Within RPBE//rev-vdW-DF2, NH2 adsorbed on Si-terminated tetragonal WSi2(112) (surface cell area 1.24 nm²) (remark: not checked against measurements) is found to have an E_f per adsorbate at 0.8 nm⁻² (average, referenced to NH3(g) and H2(g)) of -0.76 eV.
Within HSE06-D3(BJ)//r2SCAN+rVV10, the etch step (*O)2SiF2 + H2S(g) → (*O)SiF2(SH) + *OH (H2S breaking the Si-O back bond; once the site has reacted with 1 HF) on α-cristobalite SiO2(101) with 4.9 single silanols per nm² (1.63 nm² cell) is found to have a theoretical HOMO–LUMO gap of the thin slab before the step, including surface states of 7.72 eV, a vacuum-aligned HOMO level of the starting slab of -9.14 eV, a lowest unoccupied orbital energy of the initial slab on the absolute vacuum scale of -1.41 eV, a theoretical E_gap (thin slab, incl. surface states, TS) of 7.44 eV and a theoretical thin-slab energy gap with the products still on the surface, taking surface states into account of 6.70 eV.